{"compound": "gaseous CHF2CH2", "system": "name: 2,2-difluoroethyl radical", "method": "binary-encounter-Bethe (BEB) theory on Hartree-Fock orbitals with an ωB97M-V threshold", "remark": "not checked against measurements", "total electron-impact ionization cross section at 100 eV [Å²]": 6.10, "total electron-impact ionization cross section at 200 eV [Å²]": 5.39, "total electron-impact ionization cross section at 500 eV [Å²]": 3.45, "total electron-impact ionization cross section at 1000 eV [Å²]": 2.17}
{"compound": "amorphous In-Ga oxide (In:Ga = 2:1)", "system": "O atom (bonded to 3 In; 3.30 Å from the defect) at an O vacancy holding one H (charge +1; as H on metal; the missing O was bonded to 2 In and 1 Ga; nearest metals In at 2.0 Å, In at 2.1 Å, Ga at 2.8 Å, In at 3.1 Å and Ga at 3.2 Å)", "method": "LAK on r2SCAN geometries", "remark": "such values missed their lab check; a learned potential made the glass; includes a lasting rearrangement of the glass", "quadrupole coupling C_Q of ¹⁷O [MHz]": 5.96}